First-principles data

formula & case & theory & remark & result \\
\hline
isolated Sb atom on suspended pristine bilayer SiO$_2$ (hexagonal) & adsorption site, 84-atom periodic sheet & r2SCAN+rVV10 & - & highest filled level relative to the vacuum (on the atom's side) -5.74 eV; lowest empty level relative to the vacuum (on the atom's side) -2.99 eV \\
gas-phase dissociation GaMe(OSiMe3)⁺ → GaMe⁺ + OSiMe3 & - & ωB97M-V//ωB97X-D3(BJ) & not checked against measurements & dissociation energy at 0 K 4.54 eV \\